Crystal  Space group  System  Theory  Remark  Heat of formation [eV atom⁻¹]  experimental value
CrFeSi  F-43m  -  PBEsol  -  -0.28  -
AgErSi  P-62m  -  r²SCAN  -  -0.73  -
Pd4Au3In2  C2/m  -  SevenNet-l3i5 (machine-learned potential)  -  -0.37  -
CaH2PbO2Br2  Cm  -  HSE06  -  -1.60  -
LiNa4SbO5  Cm  -  MACE-MPA-0 (machine-learned potential)  -  -1.69  -
Sb2SSeTe  C2/m  2D sheet, layer count 1  MACE-MPA-0+D3(BJ) (machine-learned potential)  -  -0.20  -
Pb4SrSeS4  Imm2  -  PET-OMat-S (machine-learned potential)  -  -0.87  -
Fe8Zr2Si3Ge  Amm2  -  HSE06  doubtful  -0.34  -
Pd6Y2Sb3  P-62m  -  MACE-MPA-0 (machine-learned potential)  -  -0.70  -
Sn2SiSe4  Cm  -  HSE06  -  -0.42  -
PdAu2  R-3m  -  MS-PBEl  doubtful: it includes the strain energy of another functional's geometry  -0.04  -
ZrTa5C6  Cmmm  -  r²SCAN  -  -0.78  -
VTl2Cl3F3  Fmm2  -  r²SCAN  -  -2.04  -
NbNa3Se4  I-43m  -  PET-OMAD-S (machine-learned potential)  -  -0.92  -
CoPt7  Fm-3m  -  OFR2  -  -0.04  -
Ta2HfSi2  P4/mbm  -  LAK  doubtful: it includes the strain energy of another functional's geometry  -0.65  -
NiCoRu2Sr4Si4  I-42m  -  r²SCAN+rVV10  -  -0.55  -
Cd2Cu4Ge2SeSTe6  Cm  -  PBEsol  -  -0.19  -
Co2FeMn  P4/mmm  -  PBEsol  -  -0.01  -
PbGeSi7C  Pm  -  r²SCAN  -  0.29  -
ScPtGaAl  Cmc21  -  MACE-MPA-0 (machine-learned potential)  -  -0.93  -
stibnite Sb2S3  Pnma  -  r²SCAN+D4  doubtful: it includes the strain energy of another functional's geometry  -0.37  formation enthalpy = -36 kcal/mol (298 K)
SnKFI2  P2_1/m  -  r²SCAN+rVV10  -  -1.76  -
Zn3Rh4Mg  R-3m  -  N12  doubtful: it includes the strain energy of another functional's geometry  -0.42  -
InMn5Ti3  Imm2  -  MACE-MPA-0 (machine-learned potential)  -  -0.08  -
CdZnBa2O2S2  Cm  -  BLYP  doubtful: it includes the strain energy of another functional's geometry  -1.91  -
Zn2SrSb2O8  P-3  -  HSE06  -  -1.64  -
SiCN2  Pmn2_1  -  PET-MAD-S 1.6 (machine-learned potential)  -  -0.10  -
FeSi2  Cmce  -  optB88-vdW  doubtful: it includes the strain energy of another functional's geometry  -0.34  formation enthalpy = -19.4 kcal/mol, or -0.28 eV/atom (β-lebeauite, 298 K)
delta-Al3FeSi2  Pbcn  -  r²SCAN  -  -0.15  -
La6GeSe5  C2/m  -  r²SCAN+SOC  doubtful: it includes the strain energy of another functional's geometry  -2.10  -
CoZr2Ge  P2_1/m  -  MACE-MPA-0 (machine-learned potential)  -  -0.60  -